Calculated properties

[LDA] RbAuO2 in C2/m: calculated lowest direct bandgap = 1.609 eV
[GLLB-SC] monoclinic Ag3As11 in Cm, #8, under biaxial strain of +1% in the (001) plane: calculated lowest direct bandgap = 1.194 eV
[HSE06] tetragonal GaBAs2 in P-4m2, #115, under 3 GPa: calculated lowest direct bandgap = 1.350 eV
[HSE06] orthorhombic InAl2P3 in Imm2, #44, under biaxial strain of +2.4% in the (001) plane: calculated lowest direct bandgap = 2.407 eV
[DD-r2SCANH] trigonal ordered In0.5Ga0.25Al0.25P in P3m1, #156, under 2 GPa: calculated lowest direct bandgap = 1.796 eV
[LDA] trigonal RbPbTlBr6 in P312, #149, under biaxial strain of +1.5% in the (11-20) plane: calculated lowest direct bandgap = 1.565 eV
[PBEsol] In2AlN3 in I-4m2, +1.5% biaxial strain in the (001) plane: calculated lowest direct bandgap = 0.470 eV
[PBEsol] tetragonal Rb2SrMgSb2 in P-4m2, #115, with the lattice vectors of Rb2CaMgSb2: calculated lowest direct bandgap = 1.259 eV
[HSE06] CaOBr in C2/m: calculated lowest direct bandgap = 5.051 eV
[QSGW] cubic VRhSn in F-43m, #216: calculated lowest direct bandgap = 1.442 eV
[TASK] orthorhombic ordered CdSe0.5Te0.5 in Pmn21, #31: calculated lowest direct bandgap = 1.673 eV
[mBJ] rhombohedral K3TaSeTe3 in R3m, #160: calculated lowest direct bandgap = 1.881 eV
[HSE06] rhombohedral ordered SnS0.25Se0.5Te0.25 in R3m, #160, with the lattice vectors of Pb4SSe2Te: calculated lowest direct bandgap = 0.514 eV
[PBEsol] K2YBiS4 in P2/m, +0.75% uniaxial strain along [100]: calculated lowest direct bandgap = 2.250 eV
[rMS-RPBEl] CdI2-type tin diselenide, sheared by +1.5% between the [11-20] and [1-100] axes: calculated lowest direct bandgap = 1.396 eV [measured: unstrained SnSe2 (CdI2 type, P-3m1): smallest direct gap 1.97 eV (single crystal, 77 K, allowed direct transitions, optical absorption edge)]
[DD-PBE0] tetragonal CdZn2STe2 in I-4m2, #119, [001] axis strained uniaxially by +3%: calculated lowest direct bandgap = 1.515 eV
[HSE06] monoclinic ordered In0.75Al0.25Sb in Pm, #6: calculated lowest direct bandgap = 0.695 eV
[TASK] InGeS3 in C2/m: calculated lowest direct bandgap = 1.648 eV
[HSE06] tetragonal ordered In0.4Ga0.4Al0.2Sb in I-4m2, #119: calculated lowest direct bandgap = 0.729 eV
[DD-r2SCANH] anatase titanium dioxide, sheared by +4.5% between the [001] and [100] axes: calculated lowest direct bandgap = 4.298 eV [measured: unstrained TiO2 (anatase, I41/amd): smallest direct gap 3.5 eV]
[M06-HF] cubic cesium auride oxide in Pm-3m, #221: calculated lowest direct bandgap = 6.665 eV
[GW (G0W0 from HSE06)] orthorhombic ordered In0.5Al0.5BP2 in Pmm2, #25, under 2.5 GPa: calculated lowest direct bandgap = 1.316 eV
[HSE06] tetragonal CuZn2GaTe4 in I-42m, #121, (100) in-plane biaxial strain of +1.6%, no out-of-plane cell relaxation: calculated lowest direct bandgap = 1.530 eV, strain energy = 4.829 meV/atom, half-trace of the in-plane stress tensor (compression negative) = 1.637 GPa
[ωB97X] PbNb2O6 in C2/m: calculated lowest direct bandgap = 9.037 eV